{"formula": "GdLuO2(O2)", "sg": "Cm", "case": "temperature: 300", "xc": "Boltzmann equation in PBEsol", "mean width of the phonons, as a share of their frequency, at 300 K by the Boltzmann equation in PBEsol [%]": 1.47, "share of the lattice thermal conductivity that is tunnelling between modes at 300 K by the Boltzmann equation in PBEsol [%]": 1.09}
{"formula": "TlGeTaO5", "sg": "Pna21", "case": "temperature: 300", "xc": "Boltzmann equation in PBEsol", "mean width of the phonons, as a share of their frequency, at 300 K by the Boltzmann equation in PBEsol [%]": 4.49, "share of the lattice thermal conductivity that is tunnelling between modes at 300 K by the Boltzmann equation in PBEsol [%]": 65.23}
{"formula": "Cs4Cd2GeSiTe8", "sg": "Pca21", "case": "temperature: 300", "xc": "Boltzmann equation in PBEsol", "mean width of the phonons, as a share of their frequency, at 300 K by the Boltzmann equation in PBEsol [%]": 10.29}
{"formula": "tristrontium tungstate (Sr3WO6)", "sg": "P43", "case": "temperature: 300", "xc": "Boltzmann equation in PBEsol", "mean width of the phonons, as a share of their frequency, at 300 K by the Boltzmann equation in PBEsol [%]": 4.65, "share of the lattice thermal conductivity that is tunnelling between modes at 300 K by the Boltzmann equation in PBEsol [%]": 48.62}
{"formula": "Sr4Ag2HgCd3V6O24", "sg": "C2/c", "case": "temperature: 300", "xc": "Boltzmann equation in PBEsol", "mean width of the phonons, as a share of their frequency, at 300 K by the Boltzmann equation in PBEsol [%]": 14.73}